Simulation summary

RPA run on AlB2-type niobium diboride (P6/mmm), r2SCAN-optimized structure finished: binding energy per atom relative to free atoms = 6.79 eV/atom; vs experimental value: cohesive energy = 480.3 kcal/mol (derived from formation enthalpy at 298 K)
vdW-DF-cx run on LiV3O8 (P21/m) finished: lattice parameter along the a axis = 6.703 Å, b lattice parameter = 3.555 Å, lattice parameter c = 11.723 Å, β angle = 104.68 deg
r²SCAN run on PtTe (R-3m) finished: speed of sound for longitudinal waves = 2.77 km/s, transverse acoustic velocity = 1.47 km/s, Debye temperature = 164 K
BEEF-vdW run on Mo2BC (Cmcm) finished: mean atomic volume = 10.4 A^3/atom
r²SCANh run on Bi4GeTe7 (P-3m1) finished: lattice parameter along the a axis = 4.366 Å, lattice parameter c = 25.223 Å; vs experimental value: a = 4.348 Å (trigonal)
SCAN run on spinel LiTi2O4 (Fd-3m) (remark: the same as without the splitting, since it is a metal in SCAN) finished: highest Γ-point phonon frequency including LO-TO splitting = 650 cm⁻¹
PBE0 run on CsSbSe2 (P21/c), geometry optimized at the r²SCAN+rVV10 level finished: calculated min. direct gap = 2.83 eV
PBE+D3 run on CZTS (Cu2ZnSnS4) (I-4) finished: lattice parameter along the a axis = 5.393 Å, lattice parameter c = 10.790 Å; vs experimental value: a = 5.427, c = 10.84 Å (kesterite)